Computed values

PET-OMat-S (machine-learned potential) predicts that neutral antisite Si on the Cu sublattice (site 4 of 4) in orthorhombic InCu₆Si (No. 25) (32 atoms per supercell, pure elements as reference) has a formation enthalpy of 0.5 eV.
r2SCAN+D4 gives a neutral P vacancy (next to 2 Al and 2 Ga) in Ga5Al3P2As6 (Pm) (32-atom cell, from the pure elements) a formation enthalpy of 3.9 eV.